Computed values

With HSE06 on r2SCAN geometries, we obtain for As-doped In2O3 (Ia-3, 9.5×10²⁰ cm⁻³, 3.12% of In sites substituted) (r2SCAN cell dimensions of the dopant-free crystal, periodic neutral dopants on 6-coordinate sites with O ligands, local point group 1, spin-orbit effects excluded) (remark: not checked against measurements; another form is close in energy, and other methods may prefer it) a doping-induced shift of the lowest VBM-derived level of -0.296 eV, a spectral weight of the lowest VBM-derived level of 10 %, a shift caused by doping in the second lowest of the levels split from the top of the valence band of -0.106 eV, a SW of the 2nd-lowest VBM sublevel of 26 %, an energy shift with doping of the third-lowest level split from the valence band edge of 0.076 eV and a spectral weight of the third-lowest split valence-band-edge level of 55 %. Calculations on cubic BN (F-43m) with Ge on 6.25% of the N sites (5.3×10²¹ cm⁻³) (periodic array of neutral dopants, at the undoped r2SCAN lattice, site symmetry -43m, no spin-orbit coupling) with TASK on r2SCAN geometries (remark: not checked against measurements; another form is close in energy, and other methods may prefer it; its carriers are neither clearly free nor bound; the valence band edge is ill-defined) yield an energy shift on doping of the lowest component of the split valence band maximum in the majority-spin channel of -0.786 eV, a spectral weight of the lowest level of the split valence band edge (majority spin) of 59 %, a shift of the second-lowest majority-spin VBM-derived level upon doping of 2.214 eV and a spectral weight of the second-lowest VBM-derived level (majority spin) of 34 %. With TASK on r2SCAN geometries, we obtain for GaN (P63mc) with Sb on 1.39% of the N sites (6.1×10²⁰ cm⁻³) (periodic array of neutral dopants, at the undoped r2SCAN lattice, no spin-orbit coupling) (remark: not checked against measurements) a doping-induced shift of the lowest VBM-derived level of -0.087 eV, a spectral weight of the lowest VBM-derived level of 78 %, a shift caused by doping in the second lowest of the levels split from the top of the valence band of 0.777 eV and a SW of the 2nd-lowest VBM sublevel of 15 %. Calculations on titanium-doped GaAs (F-43m) with a dopant concentration of 6.9×10²⁰ atoms/cm³ (3.12% of the gallium replaced) (ordered neutral dopants, r2SCAN lattice parameters of the pristine host, site symmetry -42m, spin-orbit coupling neglected) with LAK on r2SCAN geometries (remark: not checked against measurements; another form is close in energy, and other methods may prefer it) yield an energy shift on doping of the lowest component of the split valence band maximum in the majority-spin channel of -0.136 eV, a spectral weight of the lowest level of the split valence band edge (majority spin) of 30 %, a shift of the second-lowest majority-spin VBM-derived level upon doping of -0.089 eV and a spectral weight of the second-lowest VBM-derived level (majority spin) of 63 %. With TASK on r2SCAN+rVV10 geometries, we obtain for 2H-WS2 (P63/mmc) with Fe on 4.17% of the W sites (7.7×10²⁰ cm⁻³) (bulk layered crystal, periodic array of neutral dopants, at the undoped r2SCAN+rVV10 lattice, site symmetry -6m2, no spin-orbit coupling) (remark: not checked against measurements; another form is close in energy, and other methods may prefer it; the valence band edge is ill-defined) an energy shift on doping of the lowest component of the split valence band maximum in the majority-spin channel of -0.240 eV, a spectral weight of the lowest level of the split valence band edge (majority spin) of 62 %, a shift of the second-lowest majority-spin VBM-derived level upon doping of 0.629 eV and a spectral weight of the second-lowest VBM-derived level (majority spin) of 33 %. Calculations on 2H-WSe2 (P63/mmc) with Os on 4.17% of the W sites (6.7×10²⁰ cm⁻³) (bulk layered crystal, periodic array of neutral dopants, at the undoped r2SCAN+rVV10 lattice, site symmetry mm2, no spin-orbit coupling) with HSE06 on r2SCAN+rVV10 geometries (remark: not checked against measurements) yield a doping-induced shift of the lowest VBM-derived level of -0.103 eV, a spectral weight of the lowest VBM-derived level of 82 %, a shift caused by doping in the second lowest of the levels split from the top of the valence band of 0.264 eV and a SW of the 2nd-lowest VBM sublevel of 14 %. Calculations on 2H-MoSe2 (P63/mmc) with Mn on 4.17% of the Mo sites (6.7×10²⁰ cm⁻³) (bulk layered crystal, periodic array of neutral dopants, at the undoped r2SCAN+rVV10 lattice, site symmetry mm2, no spin-orbit coupling) with LAK on r2SCAN+rVV10 geometries (remark: not checked against measurements; another form is close in energy, and other methods may prefer it; the valence band edge is ill-defined) yield an energy shift on doping of the lowest component of the split valence band maximum in the majority-spin channel of -0.205 eV, a spectral weight of the lowest level of the split valence band edge (majority spin) of 55 %, a shift of the second-lowest majority-spin VBM-derived level upon doping of 0.147 eV, a spectral weight of the second-lowest VBM-derived level (majority spin) of 29 %, a shift on doping of the third level from the bottom of the split valence band edge, spin majority of 0.584 eV and a majority-spin spectral weight of the third-lowest level of the split top of the valence band of 13 %. With HSE06 on r2SCAN+rVV10 geometries, we obtain for substitutionally doped 2H-MoTe2 (P63/mmc, Ta on Mo, site fraction 12.5%, N_Ta = 1.6×10²¹ cm⁻³) (layered bulk, neutral dopants in a periodic supercell, undoped r2SCAN+rVV10 lattice parameters, without SOC) (remark: not checked against measurements) a doping-induced valence-band-edge shift ΔEv for the lowest split component (minority spin) of -0.674 eV, a minority-spin spectral weight of the lowest VBM sublevel of 7 %, a shift due to doping of the second-lowest minority-spin level arising from the splitting of the valence band maximum (VBM) of 0.228 eV and a minority-spin spectral weight carried by the second-lowest level arising from the splitting of the valence band maximum (VBM) of 90 %. With HSE06 on r2SCAN geometries, we obtain for Zn2SnO4 (P4122) with 12.5% Hf substitution for Zn (3.1×10²¹ cm⁻³) (r2SCAN cell dimensions of the dopant-free crystal, periodic neutral dopants on 6-coordinate sites with O ligands, local point group 1, spin-orbit effects excluded) (remark: not checked against measurements; another form is close in energy, and other methods may prefer it) a doping-induced shift of the lowest VBM-derived level of -0.219 eV, a spectral weight of the lowest VBM-derived level of 9 %, a shift caused by doping in the second lowest of the levels split from the top of the valence band of -0.028 eV and a SW of the 2nd-lowest VBM sublevel of 47 %. Calculations on Si (Fd-3m) with Mn on 3.12% of the Si sites (1.5×10²¹ cm⁻³) (periodic array of neutral dopants, at the undoped r2SCAN lattice, no spin-orbit coupling) with r2SCAN (remark: not checked against measurements; its carriers are neither clearly free nor bound; the valence band edge is ill-defined) yield an energy shift on doping of the lowest component of the split valence band maximum in the majority-spin channel of -0.513 eV, a spectral weight of the lowest level of the split valence band edge (majority spin) of 47 %, a shift of the second-lowest majority-spin VBM-derived level upon doping of 0.898 eV and a spectral weight of the second-lowest VBM-derived level (majority spin) of 43 %. Calculations on cubic BN (F-43m) with Mg on 1.56% of the B sites (1.3×10²¹ cm⁻³) (periodic array of neutral dopants, at the undoped r2SCAN lattice, no spin-orbit coupling) with LAK on r2SCAN geometries (remark: not checked against measurements; its carriers are neither clearly free nor bound; the valence band edge is ill-defined) yield a doping-induced valence-band-edge shift ΔEv for the lowest split component (minority spin) of -0.307 eV, a minority-spin spectral weight of the lowest VBM sublevel of 41 %, a shift due to doping of the second-lowest minority-spin level arising from the splitting of the valence band maximum (VBM) of 0.293 eV and a minority-spin spectral weight carried by the second-lowest level arising from the splitting of the valence band maximum (VBM) of 57 %.